Simulation summary

Calculations on F substituting for O at the (101) twin boundary in monoclinic HfO2 (substituting for O 1.5 Å from the boundary plane, charge +1, one solute atom per 0.82 nm²) with r2SCAN (remark: not checked against measurements; no finite-size charge correction) yield a segregation energy from a substitutional site in bulk HfO2 (negative if bound) of -0.07 eV.